Task: estimate the detailed balance with unit sticking on RPBE//rev-vdW-DF2 result for CH3C(CH2)CCH adsorbed on Ru/Si-terminated CsCl-type RuSi(110) (remark: the same calculation in rev-vdW-DF2 missed its lab check on binding energies).
Answer: log10 of the desorption rate constant in s⁻¹ (200 °C) 10.2, log10 of the desorption rate constant in s⁻¹ (300 °C) 11.9 and log10 of the desorption rate constant in s⁻¹ (400 °C) 13.1

Task: estimate the r2SCAN result for the point defect $\mathrm{Cd_{Al}}$ in wurtzite aluminium nitride.
Answer: Bader charge of the Cd atom (defect charge -1) 0.96 e

Q: What does RPBE on rescaled rev-vdW-DF2 geometries give for Si-terminated IrSi(011) with one Ir atom 0.6 Å below the surface replaced by N (off-site relaxation of N, indices for a cell with b < a < c) (remark: the same calculation in rev-vdW-DF2 missed its lab check on pure metals)?
A: The substitution energy (N taken from gaseous NH3 minus 3/2 H2, Ir returned to solid Ir) is 2.78 eV.

Task: estimate the r2SCAN result for a Ga atom (neighbours O at 1.84, 1.86 and 1.89 Å; nearest metal Ga at 2.96 Å; 1.66 Å from the defect) with the most spin in its sphere at an O vacancy (charge +1; the missing O was bonded to 3 Ga; nearest metals Ga at 1.7 Å, Ga at 1.9 Å, Ga at 2.1 Å, Ga at 2.8 Å and Zn at 3.1 Å) in amorphous Ga-Zn oxide (Ga:Zn = 5:1) (remark: a learned potential made the glass; this form is never the stable one in HSE06).
Answer: net s spin on the atom (in its PAW sphere) 0.094 electrons, net p spin on the atom (in its PAW sphere) 0.101 electrons and net d spin on the atom (in its PAW sphere) 0.011 electrons

Q: What does ωB97M-V/SMD//B3LYP-D4 give for acetic acid-induced Mo–O scission in MoO$_{2}$(OH)-OMoO$_{2}$OH (a cluster mimicking MoO$_{3}$) in aqueous medium (plus 3 explicit H2O, etchant conc. 1 M, route beginning with attachment of the incoming group to the metal) (remark: this method missed its lab check; includes the metal's uptake of water; the metal may hold too few waters; forms with a further bridge, which can be much lower, were left out)?
A: The electronic energy of the reactant complex relative to the separated reactants is -56.1 kJ/mol, the electronic energy of the first transition state relative to the separated reactants (Mo-O forms and H transfer) is -48.7 kJ/mol, the electronic energy of the first intermediate relative to the separated reactants (with the bond whole and a new group other than water on the metal) is -90.4 kJ/mol, the electronic energy of the second transition state relative to the separated reactants (Mo-O forms) is -44.3 kJ/mol, the electronic energy of the second intermediate relative to the separated reactants (with the bond whole and a new group other than water on the metal) is -64.9 kJ/mol and the electronic energy of the third transition state relative to the separated reactants (H transfer) is -45.8 kJ/mol.

Q: What does CCSD(T)//ωB97X-D3(BJ) give for the Cl-loss channel forming CFI⁻ in DEA to gaseous CFClI (remark: not checked against measurements)?
A: The thermochemical threshold energy at 0 K is 1.08 eV.

Q: What does r2SCAN+rVV10 give for tetragonal (P42/nmc) Hf0.5Zr0.5O2 with La on 12.5% of the cation sites and W on 6.25% of the cation sites (stress-free, one quasi-random Hf13Zr13La4W2O64 cell) (remark: the tetragonal cell is distorted, and is tetragonal only on average)?
A: The density is 7.980 g/cm³ and the effective polar phonon frequency is 244 cm-1.

Q: What does optB88-vdW//rev-vdW-DF2 give for the dissociation of adsorbed CH$_{3}$CO into adsorbed CH$_{2}$CO and H on W(110) (remark: not checked against measurements)?
A: The reaction energy (each species adsorbed separately) is -0.19 eV.

Task: estimate the rev-vdW-DF2 result for the elementary step B2* → 2B* on the Ru(10$\bar{1}$5) surface (remark: this method missed its lab check).
Answer: activation barrier from the adsorbed reactant 0.49 eV

Q: What does RPBE//r2SCAN+rVV10 give for the reaction SiH2* → SiH* + H* (decomposition of an adsorbed fragment; the group's H moves to a surface Ge atom that is bonded to its site) bridging neighbouring atoms of two dimers in one row (Ge and Ge) on otherwise clean Ge(001)-2×1, strained by +1.5% in its plane (2.64 nm² cell) (remark: r2SCAN+rVV10 missed its lab check on barriers; a state with two lone dangling bonds may have a lower, spin-polarized form)?
A: The activation barrier is 0.87 eV and the reverse barrier is 0.65 eV.

Q: What does RPBE give for GB diffusion of In in the Σ5 (210)[001] symmetric tilt GB of fcc Cu (remark: the same calculation in r2SCAN missed its lab check)?
A: The migration barrier of the In interstitial or interstitialcy (along [001]) is 1.07 eV and the migration barrier of the In interstitial or interstitialcy (along [1-20]) is 1.07 eV.

Q: What does ωB97X-D3(BJ) give for gaseous GeMe2Br⁺ (singlet, cation of: bromodimethylgermanium)?
A: The zero-point energy is 2.019 eV.

Task: estimate the r2SCAN+rVV10 result for the etch step HF(g) → F (on 2 In) + H (on 1 O) (HF splitting its H-F bond, starting over In and O) on pristine bixbyite In$_{2}$O$_{3}$(111) (1.78 nm² supercell).
Answer: calculated gap of the thin slab with its surface states (before the step) 1.39 eV and calculated gap of the thin slab with its surface states (with the products adsorbed) 1.40 eV

Q: What does r2SCAN+rVV10 give for the reaction O-H* + Ru(EtCp)(dmpd) → O-Ru(EtCp)* + Hdmpd (Ru(EtCp)(dmpd) = (2,4-dimethylpentadienyl)(ethylcyclopentadienyl)ruthenium) on a-TiO$_{2}$ with a surface OH coverage of 4.1 per nm² (1.46 nm² surface unit cell) (remark: not checked against measurements; one patch of a glass that a learned potential made)?
A: The reaction energy (from the separated reactants to the adsorbed products) is -1.35 eV, the reaction energy (from the separated reactants to the separated products) is 0.59 eV and the desorption energy of the gaseous product is 1.94 eV.

Task: estimate the r2SCAN-D4//ωB97X-D3(BJ) result for the gas-phase ion-pair formation e⁻ + ReO2F2 → ReOF2⁺ + O⁻ + e⁻ (remark: not checked against measurements; a ground state's spin is unsure).
Answer: thermochemical threshold energy at 0 K 14.02 eV

Q: What does r2SCAN give for Si3Ge (P-4m2) with Bi on 2.08% of the Ge sites (2.5×10²⁰ cm⁻³) (ordered alloy, periodic array of neutral dopants, at the undoped r2SCAN lattice, no spin-orbit coupling) (remark: not checked against measurements)?
A: The dopant scattering potential for electrons (rms matrix element times cell volume, between states 0.38 Å⁻¹ apart and 0.18 eV from the band edge) is 82 eV Å³.

Task: estimate the r2SCAN+rVV10 on r2SCAN geometries result for the recoil ejection of F from the surface of Cl-terminated Si(100)-(2×1) (initially one Cl per dimer atom) with 6.8 Cl atoms per nm² replaced by F (F recoil perpendicular to and away from the surface, outermost site, 1 F–Si surface bond, cell area 1.18 nm², 0 K) (remark: the same calculation in r2SCAN missed its lab check on differences between elements' cohesive energies).
Answer: frozen-atom removal energy (to take neutral F far away with every atom frozen) 5.76 eV

Task: estimate the r2SCAN result for an O atom (bonded to 2 In and 1 Zn; 3.05 Å from the defect) at an O vacancy holding one H (charge +1; as H on metal; the missing O was bonded to 2 Ga and 1 Zn; nearest metals Ga at 1.7 Å, Zn at 1.8 Å, Ga at 2.1 Å, Zn at 3.6 Å and In at 3.6 Å) in amorphous InGaZnO$_{4}$ quenched at 3 K/ps (remark: such values missed their lab check; a learned potential made the glass; includes a lasting rearrangement of the glass).
Answer: quadrupole coupling C_Q of ¹⁷O 6.06 MHz and field-gradient asymmetry η 0.19

Task: estimate the rev-vdW-DF2 result for adsorbed Al(CH$_{2}$CHCH$_{2}$) on Al/Ni-terminated NiAl(110).
Answer: shortest bond from adsorbate Al to surface Ni 2.35 Å, shortest bond from adsorbate Al to surface Al 2.76 Å, Al-C bond length within the adsorbate 1.99 Å, longest C-H bond length within the adsorbate 1.10 Å and longest C-C bond length within the adsorbate 1.48 Å

Task: estimate the r2SCAN result for N-doped amorphous In-Ga-O (one N_O, In:Ga = 2:1) (charge +1, as N bonded to an O, with O bonded to Ga at 1.94 Å, In at 2.25 Å, In at 2.40 Å, and N bonded to Ga at 1.88 Å, In at 2.11 Å) (remark: a learned potential made the glass).
Answer: O-N bond length 1.542 Å, highest harmonic wavenumber of the defect's atoms, with the host held 772 cm-1, Bader charge of that O -0.95 e and Bader charge of that N -0.87 e

Task: estimate the HSE06 on r2SCAN geometries result for silicon-doped R3m InGaZnO$_{4}$ with a dopant concentration of 3.1×10²¹ cm⁻³ (25% of the gallium sites) (layered Ga/Zn ordering, periodically repeated neutral impurities, r2SCAN lattice of the pure host crystal, spin-orbit coupling not included) (remark: not checked against measurements).
Answer: dopant scattering potential for electrons (rms matrix element times cell volume, between states 1.12 Å⁻¹ apart and 2.69 eV from the band edge) 45 eV Å³

Task: estimate the PBEsol result for tetragonal (P42/nmc) HfO2 (clamped to the polar phase's (011) plane at +3% biaxial strain, in its own lowest orientation) (remark: not checked against measurements; the tetragonal cell is distorted, and is tetragonal only on average).
Answer: shortest edge of the pseudocubic cell 5.031 Å, middle edge of the pseudocubic cell 5.031 Å and longest edge of the pseudocubic cell 5.385 Å

Task: estimate the HSE06-D3(BJ)//r2SCAN+rVV10 result for the reaction Zn(C2H5)2(g) → ZnC2H5* + C2H5* (dissociative adsorption) at the two atoms of one dimer (bare As and bare As) on clean GaAs(001) with the c(4×4)β reconstruction (central dimer of the block, 1.28 nm² surface cell) (remark: r2SCAN+rVV10 missed its lab check on barriers; other bonds change too; the saddle covers only part of the step).
Answer: activation barrier (from the adsorbed state) 1.46 eV and transition-state energy (relative to the separated reactants) 0.68 eV

Task: estimate the rev-vdW-DF2//r2SCAN+rVV10 result for the reaction H(surface) + 1/2 F2(g) → F(surface) + 1/2 H2(g) on Si$_{0.5}$Ge$_{0.5}$(100)-(2×1), one H on each dimer atom, with 3.3 H nm⁻² subsequently substituted by F (surface unit cell of 1.23 nm²) (remark: r2SCAN+rVV10 missed its lab check on metals; one random arrangement of the alloy).
Answer: mean reaction energy (from zero up to this coverage) -3.70 eV

Task: estimate the r2SCAN-D4//ωB97M-V result for the gas-phase reaction MoOBr4 + NH3 → MoOBr3(NH2) + HBr (remark: not checked against measurements; the saddle lies below the separated products; the program warned about an electronic state; the barrier from the reactants' complex may be much higher).
Answer: activation enthalpy at 298 K (one step, from separated reactants) 22.9 kJ/mol

Q: What does r2SCAN + transition-state theory give for missing oxygen atom in amorphous In-Ga-Zn oxide with In, Ga and Zn in the atomic ratio 1:1:2 (number of atoms: 162, sample index: 1) (remark: a learned potential made the glass; not checked against measurements; corrected for the glass's own relaxation)?
A: The log10 of the defect's diffusivity in cm²/s (charge +2, at 100 °C) is -19.2, the log10 of the defect's diffusivity in cm²/s (charge +2, at 200 °C) is -15.7, the log10 of the defect's diffusivity in cm²/s (charge +2, at 300 °C) is -13.4 and the log10 of the defect's diffusivity in cm²/s (charge +2, at 400 °C) is -11.9.

Q: What does r2SCAN ΔSCF on HSE06 geometries give for a Ga atom (bonded to 4 O at 1.85 to 2.00 Å; 1.8 Å from the defect's centre; 0.8 Å into the amorphous Al2O3 from the interface) at an O vacancy with added 2 H (charge +4; 0.7 Å into the amorphous InGa3Zn2O8 from the interface) in a stack of bilayer of a-Al$_{2}$O$_{3}$ on top of a-InGa$_{3}$Zn$_{2}$O$_{8}$ (remark: atoms' shifts narrowly missed their lab check; one small model of the interface; includes a wider rearrangement of the stack; the passivant doesn't stay bonded at the defect; includes this model's interface dipole)?
A: The core-level Ga 2p binding-energy shift (relative to the mean line inside the amorphous InGa3Zn2O8 without the defect) is 1.59 eV.

Task: estimate the RPBE//rev-vdW-DF2 result for dissociation of adsorbed cyclo[CH$_{2}$CH$_{2}$CH$_{2}$CH$_{2}$CH$_{2}$CH] into cyclo[CH$_{2}$CH$_{2}$CH$_{2}$CH$_{2}$CHCH]* and H* on Rh(111).
Answer: activation barrier from the adsorbed reactant 0.51 eV

Q: What does HSE06 on r2SCAN+rVV10 geometries give for cation–anion co-doped tetragonal Hf$_{0.5}$Zr$_{0.5}$O$_{2}$ (P42/nmc) with Sc on 6.25% of cation sites and F on 3.12% of anion sites (stress-free, Hf$_{15}$Zr$_{15}$Sc$_{2}$O$_{62}$F$_{2}$ SQS supercell, one configuration) (remark: not checked against measurements)?
A: The calculated band gap (counting any defect levels) is 5.9 eV.

Task: estimate the r2SCAN+rVV10 result for the reaction [C2H5O]* + Hf(NMe2)4 → NMe2* + [C2H5O]Hf(NMe2)3 (Hf(NMe2)4 = tetrakis(dimethylamido)hafnium) at a full inhibitor layer of ethanol (bound by EtOH → C2H5O* + ½ H2; 5.4 per nm²) on pristine Co(0001) (1.47 nm² surface unit cell) (remark: an unconfirmed saddle).
Answer: Bader charge of the reacting Co atom at the transition state 0.13 e, Bader charge of the reacting O atom at the transition state -1.19 e, Bader charge of the reacting Hf atom at the transition state 2.48 e and Bader charge of the reacting N atom at the transition state -1.17 e

Task: estimate the ωB97M-V//ωB97X-D3(BJ) result for the bimolecular gas-phase insertion step SiH$_{2}$ + Ta(CH$_{3}$)$_{3}$Cl$_{2}$ → Ta(SiH$_{2}$CH$_{3}$)(CH$_{3}$)$_{2}$Cl$_{2}$ (remark: this method missed its lab check on activation energies; a lower saddle may exist).
Answer: activation enthalpy at 298 K (from separated reactants, singlet path) 10.9 kJ/mol

Q: What does optB88-vdW//rev-vdW-DF2 give for the dissociation of adsorbed CH$_{3}$ into adsorbed CH$_{2}$ and H on Pt(111) (remark: not checked against measurements)?
A: The reaction energy (each species adsorbed separately) is 0.22 eV.